r2SCAN meta-GGA run on Sc3Cu3Sb4 (I-43d) (remark: with spin-orbit coupling) finished: energy above the lowest-energy combination of other phases = 53 meV/atom
r2SCAN meta-GGA run on BaZnSnWO6 (R3m) (remark: with spin-orbit coupling) finished: energy above the lowest-energy combination of other phases = 121 meV/atom
HSE06+D3 run on In2Al3BiSb4 (R3m) finished: energy above the lowest-energy combination of other phases = 46 meV/atom
r2SCAN meta-GGA run on TaNb4C4N (C2/m) (remark: with spin-orbit coupling) finished: energy above the lowest-energy combination of other phases = 41 meV/atom
r2SCAN meta-GGA run on Cs8Mg3Zn9Te16 (P2) finished: energy above the lowest-energy combination of other phases = 0 meV/atom
r2SCAN+rVV10 run on Cs4ZnBeSn2Te8 (Cc) finished: energy above the lowest-energy combination of other phases = 2 meV/atom, cohesive energy of the solid = 3.02 eV/atom
r2SCAN+rVV10 run on CsSrAsSe4 (Pnma) finished: energy above the lowest-energy combination of other phases = -4 meV/atom
r2SCAN meta-GGA run on Fe3Al (I4/mmm) finished: energy above the lowest-energy combination of other phases = 31 meV/atom, density of states at the Fermi level = 0.45 per eV per atom
r2SCAN meta-GGA run on Lu3SiSe2 (Immm) finished: energy above the lowest-energy combination of other phases = -31 meV/atom, density of states at the Fermi level = 0.26 per eV per atom
r2SCAN+rVV10 run on Bi2Mg6Al3SbTe6 (P31m) finished: energy above the lowest-energy combination of other phases = 41 meV/atom
r2SCAN+rVV10 run on Sc3SiB5 (P-62m) finished: energy above the lowest-energy combination of other phases = 24 meV/atom, density of states at the Fermi level = 0.26 per eV per atom
r2SCAN+U run on Nd2WO6 (P212121) finished: energy above the lowest-energy combination of other phases = 19 meV/atom
r2SCAN meta-GGA run on LiAl7 (P4/mmm) finished: energy above the lowest-energy combination of other phases = 20 meV/atom, density of states at the Fermi level = 0.36 per eV per atom
r2SCAN meta-GGA run on Cu2CdTiS4 (Pc) finished: energy above the lowest-energy combination of other phases = 37 meV/atom
r2SCAN meta-GGA run on RuOs2Al2Ge3 (P-4n2) finished: energy above the lowest-energy combination of other phases = 46 meV/atom
r2SCAN meta-GGA run on Cu11Zn3GeS15 (Cm) finished: energy above the lowest-energy combination of other phases = 21 meV/atom
r2SCAN meta-GGA run on PbAl2O4 (Ama2) (remark: with spin-orbit coupling) finished: energy above the lowest-energy combination of other phases = 31 meV/atom
r2SCAN+rVV10 run on Ta2W3Ge2Si8 (I4/mmm) finished: energy above the lowest-energy combination of other phases = 54 meV/atom, cohesive energy of the solid = 6.21 eV/atom, density of states at the Fermi level = 0.16 per eV per atom
r2SCAN meta-GGA run on La4Ti2W7O27 (P321) finished: energy above the lowest-energy combination of other phases = 46 meV/atom, density of states at the Fermi level = 0.19 per eV per atom
r2SCAN meta-GGA run on Pb2HfGeO6 (R3m) (remark: with spin-orbit coupling) finished: energy above the lowest-energy combination of other phases = 68 meV/atom
r2SCAN meta-GGA run on L12 HfAl3 (Pm-3m) (remark: with spin-orbit coupling) finished: energy above the lowest-energy combination of other phases = 31 meV/atom
r2SCAN meta-GGA run on Ta5B12 (R-3m) finished: energy above the lowest-energy combination of other phases = -111 meV/atom, density of states at the Fermi level = 0.12 per eV per atom
r2SCAN meta-GGA run on MnHg2In4Pb2 (C2/m) (remark: with spin-orbit coupling) finished: energy above the lowest-energy combination of other phases = 72 meV/atom
r2SCAN meta-GGA run on Au5Zn4Al (P4/mmm) (remark: with spin-orbit coupling) finished: energy above the lowest-energy combination of other phases = 36 meV/atom